First-principles data

Q: What does r²SCAN give for LiCuGe (P-6m2) (no spin)?
A: The crystal density is 5.58 g/cm³, the cohesive energy of the solid is 3.31 eV/atom and the DOS(EF) is 0.26 per eV per atom.

Task: estimate the r2SCAN+rVV10 result for yttrium(III) selenide (Fddd, #70).
Answer: average volume per atom 28.6 Å^3/atom

Task: estimate the r²SCAN result for La6Mn4O7P4 (R-3m, #166).
Answer: net spin moment 0.00 μB/atom

Q: What does r²SCAN give for Ca2MgTl (Fm-3m)?
A: The average volume per atom is 29.1 Å^3/atom.

Task: estimate the HSE result for HgMgTe2 (Pmc2_1, #26).
Answer: calculated Eg^dir 1.50 eV

Task: estimate the r2SCAN+rVV10 result for Ba2FeAs2 (Ibam) (remark: the magnetic order is undecided).
Answer: net spin moment 0.00 μB/atom

Task: estimate the r²SCAN result for BiPbRh2Zr2 (P-4m2, #115).
Answer: net spin moment 0.00 μB/atom

Q: What does r²SCAN give for EuNiGe (Pnma)?
A: The bulk modulus is 41 GPa.

Q: What does HSE give for SbSe4SnTl3 (Cm, #8)?
A: The calculated bandgap energy is 0.52 eV.

Task: estimate the derived from r2SCAN and from the RPA on formation and cohesion (on PBE's orbitals) result for half-Heusler ScPtSb (F-43m).
Answer: shift in formation energy E_f due to the RPA correction 0.06 eV/atom

Q: What does r2SCAN+U give for Co4Mn11O24 (Pmn2_1, #31)?
A: The average volume per atom is 10.3 Å^3/atom.

Q: What does r2SCAN+rVV10 give for Br6PbPt (I-4, #82)?
A: The crystal density is 6.12 g/cm³, the energy relative to competing phases is 57 meV per atom and the cohesive energy of the solid is 2.84 eV/atom.